Task: estimate the r2SCAN result for CuNi2Sr2 (Immm).
Answer: reflectance (450 nm) 49 %, reflectance (550 nm) 49 %, reflectance (633 nm) 51 % and reflectance (650 nm) 51 %

Task: estimate the r²SCAN+rVV10 result for Sn6SbTe3Se2 (C2/m).
Answer: mean Bader charge (Sn) 0.71 e, mean Bader charge (Sb) -0.54 e, mean Bader charge (Te) -0.65 e and mean Bader charge (Se) -0.88 e